When an ordered monolayer of the carboxylic acid C7H6O2 (R-COOH → RCOO* + ½ H2, R = phenyl) on bare Cu(100) is calculated with r2SCAN+rVV10 on rev-vdW-DF2 geometries (remark: this kind of calculation missed its lab check), the packing density with the lowest energy per molecule among 3.94, 4.51 and 5.26 is 3.94 molecules/nm².